First-principles data

the aqueous equilibrium [Co(H2O)6]³⁺ + C2H4O7P2⁴⁻ ⇌ [Co(C2H4O7P2)(H2O)3]⁻ + 3 H2O, ligand, in any protonation state: 1-hydroxyethane-1,1-diphosphonate
functional: LC-ωPBE-D3(BJ)/SMD//B3LYP-D4 with no outer waters
remark: the same calculation in ωB97M-V/SMD missed its lab check; the method's mean absolute error on like measurements is 8.8 log units; a ligand is largely a radical, so the oxidation state is only formal
log10 of the binding constant at 25 °C: 61.3

SnO2 (tetragonal, P42/mnm) with 2.08% Sb occupancy of the Sn site (5.7×10²⁰ cm⁻³), periodic neutral impurities, r2SCAN lattice of the undoped host, spin-orbit coupling neglected
functional: r²SCAN
remark: not checked against measurements
band velocity relative to the undoped band's (corrected for the array's band folding, at the Fermi surface): 1
spectral weight kept by the unfolded band (at the Fermi surface): 96 %
share of the band on Sb (at the Fermi surface): 4.1 %
share of the band on the replaced atom before doping (at the Fermi surface): 1.1 %

IGZO in P2/m, #10, complex of a Li substitutional on Zn and an interstitial H atom (Li_Zn–H_i), cation-ordered cell, M = 1 μB at charge +1, M = 0 μB at charge 0
functional: HSE06
remark: such values missed their lab check
effective phonon energy (charge +1, along the +1/0 configuration coordinate): 27 meV
relaxation energy (charge 0, from the geometry of charge +1): 1.14 eV
Huang Rhys factor (charge 0, from the geometry of charge +1): 30
effective phonon energy (charge 0, along the +1/0 configuration coordinate): 34 meV
emission width at 0 K (electron capture at charge +1): 0.53 eV

α-quartz silica in P3221, #154, complex of a C substitutional on O and a N substitutional on O (C_O–N_O), charge 0, C1 symmetry, atom: the defect's C, with 1 N and 2 Si as neighbours
functional: r²SCAN
single-atom (Einstein) wavenumber (stiffest axis, with all other atoms held): 918 cm-1
single-atom (Einstein) wavenumber (middle axis, with all other atoms held): 813 cm-1
single-atom (Einstein) wavenumber (softest axis, with all other atoms held): 424 cm-1

diamond-cubic Ge in Fd-3m, Au on Ge's site, net spin 0 μB at charge +1 and 1 μB at charge 0
functional: DD-r²SCAN
remark: the spin is unsure; other motions may carry the capture; the carrier changes its orbital on the way; depends on the cell's size; such barriers missed their lab check, and real ones can be far lower
Marcus capture barrier (electron capture at charge +1): 2.43 eV

the gas-phase dissociation SiOCl(OH)⁺ → SiCl(OH)⁺ + O
functional: ωB97M-V//ωB97X-D3(BJ)
remark: not checked against measurements
dissociation energy at 0 K: 4.38 eV

interstitial C near the interface of SiO2 on the polar faces of 4H-SiC, 6.1 Å into the 4H-SiC from interface 2, the C face, (000-1), of 4H-SiC against SiO2, bonded to 1 C + 2 Si at charge +2, bonded to 4 Si at charge -2
functional: r²SCAN
remark: one site in one model; a lower state of another sort isn't counted; the defect moves or rebonds away from this site; the same calculation in HSE06 missed its lab check
transition level above valence band of 4H-SiC (0/-1): 2.29 eV
transition level above valence band of 4H-SiC (-1/-2): 2.31 eV

Al(CH3)3 on a clean Co(0001) slab, coverage 1.19 per nm², reacted: split into AlCH3 (on Co) and 2 × CH3 (on Co), 2 Al-C bonds opened
functional: vdW-DF2
shortest bond from adsorbate Al to surface Co: 2.44 Å

carbon-depositing step CCCC* → CCC* + C* on aluminum-terminated Al3Ta(110)
functional: harmonic transition-state theory on RPBE//rev-vdW-DF2
log10 of the forward rate constant in s⁻¹ (200 °C): -1.6
log10 of the forward rate constant in s⁻¹ (300 °C): 1.1
log10 of the forward rate constant in s⁻¹ (400 °C): 3.0
log10 of the backward rate constant in s⁻¹ (300 °C, per site at unit coverages): -5.4

SiH2(OH)–OSiH3 + H2O reaction in aqueous solution (Si–O cleavage, cluster model of hydrogen silsesquioxane), microsolvated by 3 additional waters, in pure water, associative channel
functional: ωB97M-V/SMD//B3LYP-D4
remark: this method missed its lab check
gas-phase electronic part of the Gibbs energy barrier at 25 °C: 30.5 kJ/mol
continuum solvation part of the Gibbs energy barrier at 25 °C: -7.2 kJ/mol
zero-point part of the Gibbs energy barrier at 25 °C: 13.2 kJ/mol
thermal enthalpy part of the Gibbs energy barrier at 25 °C: -6.0 kJ/mol
entropic (-TΔS) part of the Gibbs energy barrier at 25 °C: 55.9 kJ/mol

Si DB with Si_2O backbonding near the interface of HfO2/SiO2/Si(001), 0.6 Å into the Si from interface 1, the upper (001) face of Si against SiO2, total charge 0, reaction: Si-H + H2O → Si-OH + H2
functional: r²SCAN
remark: one path at one site in one model; the products have a lower arrangement; not checked against measurements
energy of the final state relative to the neutral passivated site alone and H2O in the gas: 0.19 eV

one Kr atom on free-standing monolayer h-BN with a four-atom hole (one N and its three neighbours) whose 6 rim atoms are replaced by O, saddle-point configuration for penetration
functional: r²SCAN+rVV10
harmonic wavenumber of the guest with the sheet held still (highest mode): 190 cm-1
harmonic wavenumber of the guest with the sheet held still (2nd highest mode): 182 cm-1

lanthanum-doped Al0.75Sc0.25N, hexagonal BN-like polymorph with planarity enforced, 8.33% cation-site doping, epitaxial constraint: wurtzite-phase (0001), biaxial strain +2%, single quasirandom configuration, Al32Sc12La4N48
functional: HSE06 on r²SCAN+rVV10 geometries
remark: this method missed its lab check
calculated band gap (counting any defect levels): 2.50 eV

the gas-phase reaction Al(N(CH3)2)2(MeCp) → Al(N(CH3)2)(CH3N)(MeCp) + CH3
functional: r²SCAN+rVV10//PBE0-D3(BJ)
remark: not checked against measurements
reaction enthalpy at 298 K: 309.4 kJ/mol

beta-silicon nitride in P63/m, #176, interstitial Mn atom (Mn_i), lowest-energy state along the hop path
functional: PBEsol
remark: the supercell may bias an open shell's anisotropy; not checked against measurements
lowest principal value of the elastic dipole (positive if it expands the crystal) (charge 0): -0.6 eV
middle principal value of the elastic dipole (positive if it expands the crystal) (charge 0): -0.6 eV
highest principal value of the elastic dipole (positive if it expands the crystal) (charge 0): 12.2 eV

tin substituting for titanium at the 180-degree domain wall on (100) in tetragonal BaTiO3, pseudomorphic to SrTiO3, q = 0, defect coordinates (0.5, 0.5, 0.5) referred to the non-polar parent structure, defect coverage of one per 65 Å² of wall, planar wall displacement
functional: LDA on r²SCAN+rVV10 geometries
remark: not checked against measurements; may not be converged with the cell's length
barrier for the same area of wall without the defect: 0.350 eV

Ru(0001)-(2×2) with 0.25 ML of O in hcp sites, surface Ru atom (bonded to O and 9 Ru, and to Cl of the adsorbate; 1.1 Å below the adsorbate-free surface's top heavy atom; one of 2 alike) beside reacted SOCl2 (split into OS (on Ru) and 2 × Cl (on Ru)), surface coverage 0.99 nm⁻²
functional: r²SCAN ΔSCF on r²SCAN+rVV10 geometries
remark: other products may be lower
core-level Ru 3d5/2 binding energy (from the Fermi level, calibrated to one measured line): 280.12 eV
core-level Ru 3d5/2 binding-energy shift (relative to the substrate's own line): 0.13 eV
initial-state part of the Ru 3d5/2 shift (relative to the substrate's own line): 0.19 eV
final-state (screening) part of the Ru 3d5/2 shift (relative to the substrate's own line): -0.06 eV

gas-phase dissociation Cu(PMe3) → Cu + PMe3
functional: ωB97M-V//ωB97X-D3(BJ)
remark: not checked against measurements
bond dissociation energy at 0 K: 0.78 eV

MoOCl3 + H2O → Mo(OH)2Cl3 addition transition state in the gas phase, on the S = 1/2 spin surface
functional: ωB97X-D3(BJ)
H-O distance (breaking bond): 1.35 Å
H-O Mayer bond order (breaking bond): 0.32
Mo-O distance (forming bond): 2.08 Å
Mo-O Mayer bond order (forming bond): 0.66
H-O distance (forming bond): 1.14 Å
H-O Mayer bond order (forming bond): 0.57

4H-silicon carbide, Cl substitutional on C (Cl_C), hexagonal C site, spin moment 0 μB in charge state +1 and 1 μB in charge state 0
functional: r²SCAN
remark: the spin is unsure; a lower electronic state was found; such values missed their lab check
relaxation energy (charge +1, from the geometry of charge 0): 0.66 eV
Huang Rhys factor (charge +1, from the geometry of charge 0): 12
effective phonon energy (charge +1, along the +1/0 configuration coordinate): 51 meV
effective phonon energy (charge 0, along the +1/0 configuration coordinate): 47 meV

dissociative attachment of a free electron to C2F5 (gas phase, products CF3CF⁻ and F), parent molecule: pentafluoroethyl radical
functional: B2GP-PLYP-D3(BJ)//ωB97X-D3(BJ)
remark: not checked against measurements
thermochemical threshold energy at 0 K: 2.94 eV

gaseous SnCl3(OtBu)⁻, doublet, anion of: (tert-butoxo)trichlorotin
functional: ωB97X-D3(BJ)
shortest Sn-Cl distance (center to ligand): 2.407 Å
longest Sn-Cl distance (center to ligand): 2.538 Å
Sn-O distance: 1.979 Å
smallest Cl-Sn-Cl angle: 100 degrees
largest Cl-Sn-Cl angle: 149 degrees
smallest Cl-Sn-O angle: 94 degrees

the Σ17 (530)[001] symmetric tilt grain boundary in diamond-cubic Si
functional: r²SCAN
remark: from thin grains and few k-points, so it can be tenths of an eV off
highest occupied level relative to the bulk valence band maximum: -0.03 eV
lowest empty level relative to the bulk conduction band minimum: -0.02 eV

bimolecular gas-phase exchange SnCl2 + Si2H6 → SnHCl + SiH3SiH2Cl
functional: transition-state theory with Eckart tunneling on CCSD(T)//ωB97X-D3(BJ)
remark: not checked against measurements; its basis overbinds saddles with such heavy atoms, so the barrier is probably too low
log10 of the rate constant in cm³ molecule⁻¹ s⁻¹ (100 °C, high-pressure limit): -25.6
log10 of the rate constant in cm³ molecule⁻¹ s⁻¹ (200 °C, high-pressure limit): -23.2
log10 of the rate constant in cm³ molecule⁻¹ s⁻¹ (300 °C, high-pressure limit): -21.7
log10 of the rate constant in cm³ molecule⁻¹ s⁻¹ (400 °C, high-pressure limit): -20.5

amorphous InGaO_x (In/Ga = 1/2), O atom (bonded to 1 In and 2 Ga; to 1 In and 3 Ga without the defect; 3.58 Å from the defect) at interstitial H (charge +1; as a hydroxyl; nearest metals Ga at 2.5 Å, Ga at 2.6 Å, In at 2.7 Å, Ga at 2.7 Å and In at 2.9 Å)
functional: r²SCAN
remark: such values missed their lab check; a learned potential made the glass; includes a lasting rearrangement of the glass
quadrupole coupling C_Q of ¹⁷O: 3.52 MHz
field-gradient asymmetry η: 0.70

reaction 12 Al3Ti(s) + [Al(N(CH3)2)3]2(g) → 6 AlN(s) + 12 TiC(s) + 32 Al(s) + 18 H2(g)
functional: rev-vdW-DF2
remark: this method missed its lab check, putting depositions too far uphill
electronic reaction energy: -12.85 eV
reaction free energy with each gas at 1 bar (200 °C): -26.69 eV
reaction free energy with each gas at 1 bar (300 °C): -28.69 eV
reaction free energy with each gas at 1 bar (400 °C): -30.73 eV

NH3(a) + I(a) → NH2(a) + HI(a) reaction on the Si-terminated (10-11) slab of hexagonal MoSi2
functional: harmonic transition-state theory on RPBE//rev-vdW-DF2
remark: the surface itself rearranges
log10 of the forward rate constant in s⁻¹ (200 °C, per site at unit coverages): -0.9
log10 of the forward rate constant in s⁻¹ (300 °C, per site at unit coverages): 1.5
log10 of the forward rate constant in s⁻¹ (400 °C, per site at unit coverages): 3.2

hydroxylated monoclinic ZrO2(-111), with 4.5 bridging OH per nm², bis(ethylcyclopentadienyl)ruthenium adsorbed on a full inhibitor layer of 3-hexyne (bound by hexyne + H* → C6H11*; 3.0 per nm²), 1.33 nm² cell
functional: rev-vdW-DF2//r²SCAN+rVV10
remark: not checked against measurements
molecular adsorption energy (negative if bound): -0.65 eV

single Ir adatom on a free-standing pristine GaSe monolayer
functional: r²SCAN+rVV10
remark: not checked against measurements; may not be converged; a trap on the path costs more to leave; assumes that the spin changes freely; this method shows no barrier at that structure
barrier to pass through the sheet from where it lands: -0.03 eV

the reaction SiH2Cl* → SiH2* + Cl* on Si-terminated TiSi(210) (axes b < c < a)
functional: optB88-vdW//rev-vdW-DF2
remark: not checked against measurements
reaction energy (each species adsorbed separately): -0.17 eV

6.9 Si atoms per nm² between two CsCl-type NiAl(110) crystals, layers listed bottom to top, close-packed directions aligned
functional: r²SCAN
remark: this method missed its lab check; an idealized interface; the parted faces rebuild; a lower structure may exist
work of separation (at the weakest cut): 3.30 J/m²

surface decomposition of CH3NH2* to CH2NH2* + H* on the Si termination of NiSi2(111)
functional: harmonic transition-state theory on RPBE//rev-vdW-DF2
log10 of the forward rate constant in s⁻¹ (200 °C): -6.7
log10 of the forward rate constant in s⁻¹ (300 °C): -3.2
log10 of the forward rate constant in s⁻¹ (400 °C): -0.7
log10 of the backward rate constant in s⁻¹ (300 °C, per site at unit coverages): -1.8
log10 of the reaction probability per collision from the gas (300 °C): -16.1